Computed values

We ran DFT-HSE06 on an O-site vacancy (V_O) in zircon-type HfSiO₄ (μ_tot(q = +1) = 1 μB, μ_tot(q = 0) = 0 μB) (remark: one charge is never the lowest (negative U); such energies were too low in their lab check) and found that its vertical luminescence energy for conduction-band electron capture, initial defect charge +1 is 2.72 eV, its vertical photoionization energy for electron emission from charge state 0 is 5.65 eV, its vertical emission energy for radiative hole capture at charge state 0 is 1.60 eV and its vertical photoionization energy for hole emission from charge state +1 is 4.52 eV. We ran r2SCAN on HSE06 geometries on interstitial H in zinc-blende GaP (F-43m) (charge 0, spin 1/2, about C3v symmetry, nucleus: P with 4 Ga at 2.36 Å, 5.96 Å from the atom with the most spin, mean of 3 alike) (remark: this charge is never the stable one; the isotropic part lacks core polarization) and found that its isotropic component of the phosphorus-31 hyperfine tensor is 31.3 MHz and its b(³¹P) (A∥ = a + 2b) is 3.91 MHz. We ran LAK on LaIr₃ (R3̄m, rhombohedral) (geometry optimized at the r²SCAN level) and found that its average carrier speed at the Fermi level is 2.90 ×10⁵ m/s. We ran r2SCAN+rVV10 on the reaction O-H* + Ru(dmbd)(CO)3 → O-Ru(CO)3(dmbd·H)* (Ru(dmbd)(CO)3 = tricarbonyl(2,3-dimethylbutadiene)ruthenium) on wurtzite CoO(0001) with 5.7 bridging OH per nm² (a model of cobalt's native oxide) (1.40 nm² cell) (remark: this method missed its lab check on barriers; a lower path may exist) and found that its activation energy from the adsorbed state is 1.68 eV and its TS energy relative to separated reactants is 0.89 eV. We ran HSE06 (relaxed in HSE06) on interstitial O in amorphous In-Ga-Zn oxide (In:Ga:Zn = 2:1:1) (at a site where it rests at charge 0 as a peroxide ion, with O bonded to Ga at 2.01 Å, In at 2.18 Å, and O bonded to In at 2.20 Å, In at 2.21 Å, In at 2.60 Å) (remark: a learned potential made the glass; not checked against measurements, and a related check on crystals missed; one site in one model) and found that its (0/-1) defect level below the bottom of the conduction band is 0.40 eV, its (-1/-2) defect level below the bottom of the conduction band is 0.88 eV, its (0/-2) defect level above the top of the valence band is 1.88 eV, its (0/-1) defect level above the top of the valence band is 2.12 eV and its (-1/-2) defect level above the top of the valence band is 1.64 eV. We ran r2SCAN+rVV10+SOC on Bi substitutional at the O site of freestanding single-layer BiOCl (remark: the same atoms are lower as another defect; such values missed their lab check) and found that its (+1/-1) defect level above the top of the valence band is 1.80 eV, its (+1/-1) defect level below the bottom of the conduction band is 1.05 eV and its ε(+1/-1) vs. vacuum is -5.94 eV. We ran DFT (LDA) on wurtzite Al0.67Sc0.33N with Ca on 4.17% of the cation sites and Si on 4.17% of the cation sites (stress-free, one quasi-random Al28Sc16Si2Ca2N48 cell, uniform polarization reversal through the layered hexagonal structure) (remark: not checked against measurements) and found that its ferroelectric switching barrier is 59.1 meV per formula unit, its energy of the switched state relative to the initial state, with the dopant sites unchanged is 8.6 meV per formula unit and its spontaneous polarisation along c, taken as half the switched charge is 109.8 μC cm⁻². We ran optB88-vdW//rev-vdW-DF2 on the decomposition of chemisorbed or physisorbed SiCl₂I to surface-bound SiCl₂ and I on Ni/Si-terminated NiSi(111) (remark: the same calculation in rev-vdW-DF2 missed its lab check) and found that its forward activation barrier from the adsorbed reactant is 0.08 eV. When the reaction SiCl2CH3* → CH3* + SiCl2* on Ni-terminated δ-Ni2Si(100) (axes b < a < c) is calculated with RPBE//rev-vdW-DF2, the forward activation barrier from the adsorbed reactant is 0.84 eV. When the gas-phase dissociative electron attachment e⁻ + Pt(CO)2(NH3) → Pt(CO)2⁻ + NH3 is calculated with PBE0-D3(BJ)//ωB97X-D3(BJ) (remark: not checked against measurements), the thermodynamic threshold (T = 0 K) is -0.55 eV. When a C atom (bonded to 3 H and C; C-C 1.51 Å) of intact adsorbed AlMe2(OiPr) on amorphous SiO₂ surface at a coverage of 4.1 Si-CH₃ groups per nm² (coverage = 0.69/nm2) is calculated with r2SCAN+rVV10 (remark: one small patch, and a learned potential made the glass), the minimum bond distance r_min(C–H) is 1.09 angstrom, the maximum C–H bond length is 1.10 angstrom and the vertical distance above the highest heavy atom of the adsorbate-free surface is -0.6 angstrom. When SiBrCl* → SiCl* + Br* on the Si-terminated (101̄1) surface of hexagonal MoSi₂ is calculated with harmonic transition-state theory on rev-vdW-DF2 (remark: this method missed its lab check on barriers; the surface itself rearranges), the lg(k_fwd/s⁻¹) at 200 °C is 9.1, the lg(k_fwd/s⁻¹) at 300 °C is 9.8, the lg(k_fwd/s⁻¹) at 400 °C is 10.2 and the log10 of the reverse rate constant in s⁻¹ at 300 °C, per site at unit coverages is 5.1. When Mo at the Si position (Mo_Si) in 4H-SiC (P6₃mc, hexagonal) (4H polytype, quasicubic silicon site, +2 charge state, defect density 1 × 10²⁰ cm⁻³, without phonon-electron scattering, orientational average) is calculated with PBEsol (partly with r2SCAN force constants) + T-matrix and Boltzmann transport (remark: the same calculation in r2SCAN missed its lab check on dopants that give free carriers; the defect's scattering is probably a little low; from a small supercell, whose images affect the defect strongly), the lattice thermal conductivity κL at 200 K is 244 W/(m K), the lattice thermal conductivity κL at 400 K is 116 W/(m K) and the lattice thermal conductivity κL at 600 K is 81.0 W/(m K). We ran r2SCAN on r2SCAN+rVV10 geometries on an O atom (bonded to C, and to Mo of the surface) of intact adsorbed tricarbonyl(2,3-dimethylbutadiene)ruthenium on O(2×1)/Mo(110) with threefold-hollow adsorption at θ_O = 0.5 (coverage = 0.89/nm2) (remark: at best metastable, as a reacted form is lower) and found that its O Bader charge (ground state) is -1.15 e, its net Bader charge of the core-ionized oxygen atom, core-hole charge included is -0.77 e and its adsorbate's uptake of Bader electrons in response to core ionisation (overstates the charge transfer) is 0.86. When an O atom (bonded to 3 In and 1 Zn; 1.96 Å from the defect) at an O vacancy (charge +2; the missing O was bonded to 3 In and 1 Zn; nearest metals In at 2.1 Å, In at 2.2 Å, Zn at 2.4 Å, In at 2.8 Å and Zn at 3.5 Å) in amorphous In-Ga-Zn oxide (In:Ga:Zn = 1:1:2) is calculated with DFT-r2SCAN (remark: not checked against measurements; a learned potential made the glass; includes a lasting rearrangement of the glass; without the cell's charged background, about 0.2 eV higher per unit of positive charge; with the core hole its sign may differ), the O 1s XPS binding energy shift (initial-state approximation) referenced to the mean of all O sites in the defect-free film is 0.23 eV and the initial-state ΔBE(O 1s) vs. the same atom without the defect is 0.43 eV. When the protolytic elimination of HBr from NbBr₅ + CH₃OH to form Nb(CH₃O)Br₄ in the gas phase is calculated with CCSD(T)//ωB97X-D3(BJ) (remark: the same calculation in ωB97M-V missed its lab check on transition metals' reaction enthalpies), the 298 K reaction enthalpy is -42.6 kJ mol⁻¹.